First-principles data

Crystal	Space group	Method	Result
monoclinic GeTe2	C2/c	r2SCAN+rVV10	intensity reflection coefficient at 450 nm 34 %; intensity reflection coefficient at 550 nm 33 %; intensity reflection coefficient at 633 nm 32 %; intensity reflection coefficient at 650 nm 33 %
K3PaGe2Se6	C2/m	r2SCAN+rVV10	m*_DOS (electrons) 21 m0; effective density of states in the conduction band at room temperature 2.3e+21 per cm³; energy separation between the two lowest conduction bands 0.07 eV; effective mass of a hole (m*h) 1.1 m0; valence-band density-of-states effective mass 2.7 m0; effective valence band density of states (300 K) 1.1e+20 per cm³
L12 Pt3In	Pm-3m	DFT-r2SCAN	average Bader volume per Pt atom 17.3 Å3; average Bader volume per In atom 12.7 Å3
triclinic CoTi(PO4)2	P-1	r2SCAN+U	mean atoms-in-molecules (AIM) charge on Co 1.51 e; mean atoms-in-molecules (AIM) charge on Ti 2.45 e; mean atoms-in-molecules (AIM) charge on P 3.88 e; mean atoms-in-molecules (AIM) charge on O -1.46 e
tetragonal intermetallic Zr8NiCu3	P4/mmm	DFT-r2SCAN	Zr 4d projected DOS at the Fermi level (states/eV per Zr atom) 0.51; Ni 3d projected DOS at the Fermi level (states/eV per Ni atom) 0.59; Cu 3d projected DOS at the Fermi level (states/eV per Cu atom) 0.078
tetragonal intermetallic YMgRh4Al2	P4/mmm	DFT-r2SCAN	real part of the dielectric function at 633 nm -1.5; imaginary part of the relative permittivity at 633 nm 22
orthorhombic intermetallic La2Pt3Zn5	Ibam	DFT-r2SCAN	interband contribution to ε2 at 0.5 eV 100; interband contribution to ε2 at 0.75 eV 63; interband contribution to ε2 at 1 eV 46; interband contribution to ε2 at 1.25 eV 31; interband contribution to ε2 at 1.5 eV 24; interband contribution to ε2 at 2 eV 15
Sc3InSn2	C2/c	DFT-r2SCAN	unscreened free-electron (Drude) plasma energy 2.52 eV; smallest eigenvalue of the unscreened plasma frequency tensor 2.16 eV; lowest plasmon energy ħω_pl 13.75 eV; solar absorptance of an opaque sample 43 %; fraction of daylight transmitted by a 10-nm-thick film 20 %; width of the hyperbolic region 0.00 eV
rhombohedral calcium bismuth oxide CaBiO3	R3	DFT-r2SCAN	m*_DOS (electrons) 1.5 m0; effective density of states in the conduction band at room temperature 4.7e+19 per cm³; energy separation between the two lowest conduction bands 3.30 eV; effective mass of a hole (m*h) 1.8 m0; valence-band density-of-states effective mass 7.6 m0; effective valence band density of states (300 K) 5.2e+20 per cm³
tetragonal zirconium nickel phosphide Zr4NiP	P4/mcc	DFT-r2SCAN	number of electrons in occupied 4d states per Zr atom 3.1; Zr 4d-band center vs. EF (occupied states) -1.65 eV; number of electrons in occupied 3d states per Ni atom 8.8; Ni 3d-band center vs. EF (occupied states) -2.33 eV; number of electrons in occupied 3p states per P atom 3.6; P 3p-band center vs. EF (occupied states) -4.22 eV
Ni3Rh2	R-3m	DFT-r2SCAN	interband contribution to ε2 at 0.5 eV 117; interband contribution to ε2 at 0.75 eV 73; interband contribution to ε2 at 1 eV 54; interband contribution to ε2 at 1.25 eV 45; interband contribution to ε2 at 1.5 eV 37; interband contribution to ε2 at 2 eV 27
triclinic CsTlGeS3	P-1	r2SCAN+rVV10	electron effective mass m* 1.20 m0
hexagonal intermetallic CaAu2Ga	P63/mmc	DFT-r2SCAN	intensity reflection coefficient at 450 nm 43 %; intensity reflection coefficient at 550 nm 66 %; intensity reflection coefficient at 633 nm 74 %; intensity reflection coefficient at 650 nm 75 %
tetragonal calcium platinum copper silicide Ca2Pt3CuSi4	P-4m2	DFT-r2SCAN	elastic stiffness C11 197 GPa; elastic stiffness C12 70.0 GPa; elastic stiffness C13 112 GPa; elastic stiffness C33 204 GPa; elastic stiffness C44 55.2 GPa; elastic stiffness C66 28.7 GPa
Nd3Ga	Pm-3m	DFT-r2SCAN	number of electrons in occupied 5d states per Nd atom 2.3; Nd 5d-band center vs. EF (occupied states) -1.13 eV; number of electrons in occupied 4s states per Ga atom 1.2; Ga 4s-band center vs. EF (occupied states) -5.78 eV; number of electrons in occupied 4p states per Ga atom 2.3; Ga 4p-band center vs. EF (occupied states) -1.34 eV
hexagonal La(HSO4)3	P63	DFT-r2SCAN	number of electrons in occupied 3p states per S atom 1.3; mean energy of the filled sulfur 3p states measured from the valence band edge -6.29 eV; number of electrons in occupied 2p states per O atom 4.8; mean energy of the filled oxygen 2p states measured from the valence band edge -3.04 eV